First-principles data

When ordered Hf<sub>0.5</sub>Ti<sub>0.5</sub>O<sub>2</sub> (space group Pnc2, #30) ((001) plane strained biaxially by -1.2%) is calculated with DFT-PBE (remark: doubtful), the electron effective mass m* is 2.01 m_0.

When O<sub>5</sub>PSb (space group C2/c, #15) is calculated with DFT (LDA), the electron effective mass m* is 0.67 m_0.

When Br<sub>2</sub>F<sub>2</sub>LiSb (space group P4mm, #99) is calculated with PBE+D3(BJ), the electron effective mass m* is 0.29 m_0.

We ran DFT-PBE on ScYO3 (space group R-3c) (at 2.5 GPa) and found that its electron effective mass m* is 0.68 m_0.